DFT results

Within r2SCAN+D3(BJ), neutral antisite tin on the sulfur sublattice (Sn_S) (site 5 of 9) in Sn4PtS9Se (P3m1, #156) (45-atom simulation cell) is found to have an average outward displacement of the defect's nearest neighbors of 0.061 Å and a largest displacement of a host atom of 0.915 Å. Neutral antisite sulfur on the tin sublattice (S_Sn) (site 1 of 2) in ordered SnW0.5Mo0.5S4 (P3m1, #156) (36-atom simulation cell) was studied in r2SCAN+D3(BJ), where its average outward displacement of the defect's nearest neighbors equals -0.009 Å and its largest displacement of a host atom equals 0.410 Å. Neutral antisite phosphorus on the gallium sublattice (P_Ga) (site 4 of 5) in Ga5AlP5As (P1, #1) (24-atom simulation cell) was studied in r2SCAN, where its average outward displacement of the defect's nearest neighbors equals -0.008 Å and its largest displacement of a host atom equals 0.107 Å. Within r2SCAN, the neutral sodium vacancy (V_Na) (11-fold site) in Na4BaAs2 (R-3m, #166) (28-atom simulation cell) is found to have an average outward displacement of the defect's nearest neighbors of -0.151 Å and a largest displacement of a host atom of 0.865 Å. The neutral calcium vacancy (V_Ca) (10-fold site) in Ca4Bi2O (I4/mmm, #139) (35-atom simulation cell) was studied in r2SCAN (remark: doubtful: a label or description may not fit the structure that was computed), where its average outward displacement of the defect's nearest neighbors equals 0.352 Å. Neutral antisite magnesium on the strontium sublattice (Mg_Sr) in SrMg2Ag2Sn2 (R-3m, #166) (28-atom simulation cell) was studied in PBEsol, where its average outward displacement of the defect's nearest neighbors equals -0.022 Å and its largest displacement of a host atom equals 0.451 Å. Within r2SCAN, the neutral silicon vacancy (V_Si) (site 2 of 6) in Si5C (P-4m2, #115) (48-atom simulation cell) is found to have an average outward displacement of the defect's nearest neighbors of -0.331 Å and a largest displacement of a host atom of 0.371 Å. Within r2SCAN, the neutral nitrogen vacancy (V_N) in TaN (I4_1md, #109) (36-atom simulation cell) is found to have an average outward displacement of the defect's nearest neighbors of 0.015 Å and a largest displacement of a host atom of 0.034 Å. A neutral Cs vacancy (next to 3 As and 9 Cs) in Cs3As (P63cm) (24-atom cell) was studied in r2SCAN, where its average outward displacement of the defect's nearest neighbors equals -0.082 Å and its largest displacement of a host atom equals 0.656 Å. The neutral aluminum vacancy (V_Al) (5-fold site) in CaAgAl6 (P4/mmm, #123) (32-atom simulation cell) was studied in r2SCAN, where its average outward displacement of the defect's nearest neighbors equals -0.191 Å and its largest displacement of a host atom equals 0.198 Å. Neutral antisite arsenic on the gallium sublattice (As_Ga) (site 1 of 6) in InGa6P2As5 (Cm, #8) (28-atom simulation cell) was studied in r2SCAN, where its average outward displacement of the defect's nearest neighbors equals 0.137 Å and its largest displacement of a host atom equals 0.165 Å. Within r2SCAN, neutral antisite gallium on the rhodium sublattice (Ga_Rh) (site 1 of 2) in MnRh2Ga4 (P4/mmm, #123) (28-atom simulation cell) is found to have an average outward displacement of the defect's nearest neighbors of 0.056 Å and a largest displacement of a host atom of 0.102 Å. Within r2SCAN, a neutral Sc vacancy (12-fold site) in Sc3Cu6Ga5 (C2/m) (28-atom cell) is found to have an average outward displacement of the defect's nearest neighbors of -0.005 Å and a largest displacement of a host atom of 0.142 Å. Within r2SCAN+rVV10, the neutral selenium vacancy (V_Se) (next to 2 Mo and 1 Sn) in SnMoSe4 (Cm, #8) (36-atom simulation cell) is found to have an average outward displacement of the defect's nearest neighbors of 0.366 Å and a largest displacement of a host atom of 0.866 Å. Within r2SCAN, neutral antisite yttrium on the indium sublattice (Y_In) (next to 6 Pd) in YPtPdIn (P-3m1, #164) (32-atom simulation cell) is found to have an average outward displacement of the defect's nearest neighbors of 0.027 Å and a largest displacement of a host atom of 0.065 Å. Within r2SCAN, neutral antisite lanthanum on the indium sublattice (La_In) (8-fold site) in La3Zn8In3 (C2/m, #12) (28-atom simulation cell) is found to have an average outward displacement of the defect's nearest neighbors of 0.105 Å and a largest displacement of a host atom of 0.235 Å.